Simulation summary

- monoclinic Sn₂SiGe₃ (#8): GGA-PBEsol minimum interatomic distance excluding H atoms 2.410 Å
- monoclinic SnGeSi (#12): GGA-PBEsol minimum interatomic distance excluding H atoms 2.407 Å